First-principles data

Calculations on YZr2Sn in Cmcm with r2SCAN yield a number of 4d electrons per yttrium atom in filled states of 1.9, an occupied Y 4d band center relative to the Fermi level of -1.81 eV, a number of 4d electrons per zirconium atom in filled states of 3.1, an occupied Zr 4d band center relative to the Fermi level of -1.34 eV, a number of 5s electrons per tin atom in filled states of 1.4 and an occupied Sn 5s band center relative to the Fermi level of -7.59 eV. With r2SCAN+U, we obtain for NiSbF5 in P-1 an electron effective mass at 5° from [1−10] of 1.6 m₀ and an electron effective mass at 15° from [111] of 6.0 m₀. With r2SCAN+U, we obtain for Ca3Fe2O7 in Cmc2_1 a DOS at the Fermi level of 0.096 per eV per atom. Calculations on C16H20MnN2O18 in P-1 with r2SCAN+U+rVV10 yield a spin splitting between the valence band edges of 1.61 eV and a fully spin-polarised energy range at the bottom of the conduction band of 0.01 eV. With r2SCAN+rVV10, we obtain for Tl10Hg3Cl16 in I4/m a minimum mercury–chlorine bond distance d_min of 2.37 Å and a minimum thallium–chlorine bond distance d_min of 3.01 Å. With r2SCAN, we obtain for YScNi2 in P4/mmm (remark: metallic, and in good metals electrons carry most of the heat) a bulk-to-shear modulus ratio of 2.41, a longitudinal wave velocity of 5.10 km s⁻¹, a sound velocity vT (shear mode) of 2.64 km s⁻¹, a mean sound velocity vm of 2.95 km s⁻¹, a θ_Debye of 340 K and a minimum phonon thermal conductivity of 0.86 W/(m·K). With HSE06, we obtain for Ba2Co2F11 in P32 a calculated energy band gap of 4.00 eV. Calculations on PaOTeI in R3m with r2SCAN shifted to the HSE06 gap + SOC yield a n(0) of 3.62, a clamped-ion dielectric permittivity ε(∞) of 13.1, a n(589 nm) of 3.09, a double refraction at long wavelengths of 0.258, a birefringence (λ = 589 nm) of 0.408 and an E_onset (direct absorption, α = 1/μm) of 0.62 eV.